PBE run on In6Se5S, sheet, -1% biaxial strain in its plane finished: elastic strain energy = 1.532 meV/atom, average in-plane stress (tensile positive) = -0.674 N/m
PBE run on GeO8Si2Sn (space group No. 5), under biaxial strain of +2% in the (010) plane, other dimensions fixed finished: elastic strain energy = 0.943 meV/atom, mean in-plane stress (negative in compression) = 0.806 GPa